Simulation summary

optB88-vdW on rev-vdW-DF2 geometries run on clean Pt(111) single-crystal surface, ordered monolayer of the carboxylic acid C7H6O2 (R-COOH → RCOO* + ½ H2, R = phenyl), 5 molecules/nm², 2 per cell (remark: not checked against measurements; noisy by about 0.05 eV) finished: work function of the bare surface = 5.98 eV
optB88-vdW on rev-vdW-DF2 geometries run on unfunctionalized RuO2(110), ordered monolayer of the amine C12H27N (R-NH2 → RNH2*, R = dodecyl), 2.55 molecules/nm², 1 per cell (remark: not checked against measurements; r2SCAN+rVV10's magnetism here may be an artefact; noisy by about 0.05 eV) finished: work function of the bare surface = 5.75 eV
optB88-vdW on rev-vdW-DF2 geometries run on clean Ta(110) single-crystal surface, ordered monolayer of the thiol C6H5F9S (R-SH → RS* + ½ H2, R = 1H,1H,2H,2H-perfluorohexyl), 3.72 molecules/nm², 2 per cell (remark: not checked against measurements; noisy by about 0.05 eV) finished: work function of the bare surface = 4.99 eV
optB88-vdW on rev-vdW-DF2 geometries run on clean θ-TaN(0001) (Ta-terminated), ordered monolayer of the phosphonic acid C10H6F17O3P (R-PO(OH)2 → RPO3H* + ½ H2, R = 1H,1H,2H,2H-perfluorodecyl), 3.36 molecules/nm², 1 per cell (remark: not checked against measurements; noisy by about 0.05 eV) finished: work function of the bare surface = 5.26 eV
optB88-vdW on rev-vdW-DF2 geometries run on clean Co(0001) single-crystal surface, ordered monolayer of the carboxylic acid C8H8O2 (R-COOH → RCOO* + ½ H2, R = benzyl), 3.17 molecules/nm², 1 per cell (remark: not checked against measurements; noisy by about 0.05 eV) finished: work function of the bare surface = 5.23 eV
optB88-vdW on rev-vdW-DF2 geometries run on bare RuAl(110), ordered monolayer of the carboxylic acid C12H24O3 (R-COOH → RCOO* + ½ H2, R = 11-hydroxyundecyl), 5.32 molecules per nm², 2 per cell (remark: not checked against measurements; r2SCAN+rVV10's magnetism here may be an artefact; noisy by about 0.05 eV) finished: work function of the bare surface = 4.91 eV
BEEF-vdW on rev-vdW-DF2 geometries run on clean Ir(111) single-crystal surface, ordered monolayer of the thiol C11H22S (R-SH → RS* + ½ H2, R = undec-10-enyl), 3.93 molecules/nm², 1 per cell (remark: not checked against measurements) finished: work function of the bare surface = 5.72 eV
optB88-vdW on rev-vdW-DF2 geometries run on clean Ni(111) single-crystal surface, ordered monolayer of the alkyne C8H6 (R-C≡CH → RCC* + ½ H2, R = phenyl), 3.21 molecules/nm², 1 per cell (remark: not checked against measurements; noisy by about 0.05 eV) finished: work function of the bare surface = 5.38 eV
optB88-vdW on rev-vdW-DF2 geometries run on clean Cu(110) single-crystal surface, ordered monolayer of the carboxylic acid C7H6O2 (R-COOH → RCOO* + ½ H2, R = phenyl), 3.72 molecules/nm², 1 per cell (remark: not checked against measurements; noisy by about 0.05 eV) finished: work function of the bare surface = 4.75 eV
r2SCAN+rVV10 on rev-vdW-DF2 geometries run on clean Ti(0001) single-crystal surface, ordered monolayer of the thiol C4H10S (R-SH → RS* + ½ H2, R = butyl), 3.85 molecules/nm², 2 per cell (remark: not checked against measurements; r2SCAN+rVV10's magnetism here may be an artefact) finished: work function of the bare surface = 4.62 eV
rev-vdW-DF2 run on clean Al(111) single-crystal surface, ordered monolayer of the phosphonic acid C18H39O3P (R-PO(OH)2 → RPO3* + H2, R = octadecyl), 4.84 molecules/nm², 1 per cell (remark: not checked against measurements) finished: work function of the bare surface = 4.32 eV
optB88-vdW on rev-vdW-DF2 geometries run on bare Ag(111), ordered monolayer of the carboxylic acid C12H22O2 (R-COOH → RCOO* + ½ H2, R = undec-10-enyl), 3.97 molecules per nm², 2 per cell (remark: not checked against measurements; noisy by about 0.05 eV) finished: work function of the bare surface = 4.81 eV